PoSe2 (R-3m) | rev-vdW-DF2 (remark: without LO-TO splitting) | highest-frequency Γ mode without LO–TO splitting: 191 cm^-1
Cd3Y2O6 (R3m), lattice fixed to that of Mg3Y2O6 | GW (G₀W₀@HSE06) | calculated band gap: 2.42 eV
ordered Sc0.6In0.4N (Immm) | SevenNet-0 (machine-learned potential) | minimum optical phonon frequency ω_min at the Γ point (imaginary modes negative): 110.8 cm^-1
V2Ta2Mo3 (C2/m), lattice fixed to that of V2W2Mo3 | LAK | calculated band gap: 0.00 eV